| Compound | Symmetry | Method | Wavelength (dip in reflectance) [nm] | Reflectance (dip in reflectance) [%] |
|---|---|---|---|---|
| cubic HfTiNiRh | F-43m, No. 216 | r2SCAN meta-GGA | 590 | 33 |
| tetragonal HfPd4Zn2Sn | P4/mmm, No. 123 | r2SCAN meta-GGA | 610 | 43 |
| monoclinic La4SnPSe2 | P2/m, No. 10 | r2SCAN+rVV10 | 570 | 28 |
| cubic HfTiRhIr | F-43m, No. 216 | r2SCAN meta-GGA | 570 | 33 |
| orthorhombic LaZrS3 | Cmcm, No. 63 | r2SCAN meta-GGA | 570 | 15 |
| tetragonal VMnRuGa | P4mm, No. 99 | r2SCAN meta-GGA | 480 | 52 |
| tetragonal Sc2Zr2Zn | I4/mmm, No. 139 | r2SCAN meta-GGA | 520 | 44 |
| cubic V6InGa | Pm-3, No. 200 | r2SCAN meta-GGA | 700 | 53 |
| HfRhIr2 | P4/mmm | r2SCAN meta-GGA | 480 | 42 |
| tetragonal Sc4CoAu3 | P4/mmm, No. 123 | r2SCAN meta-GGA | 480 | 33 |
| NbCuIn | I4mm | r2SCAN meta-GGA | 570 | 47 |
| rhombohedral BaMgPdAl | R3m, No. 160 | r2SCAN meta-GGA | 440 | 23 |
| orthorhombic V2RuB2 | Cmmm, No. 65 | r2SCAN meta-GGA | 510 | 56 |
| monoclinic La3Mg2Pd4 | C2/m, No. 12 | r2SCAN meta-GGA | 410 | 40 |
| hexagonal Ca2CuAl3 | P6_3/mmc, No. 194 | r2SCAN meta-GGA | 650 | 54 |
| tetragonal La2Zn4Ga3Si | P-4m2, No. 115 | r2SCAN meta-GGA | 690 | 55 |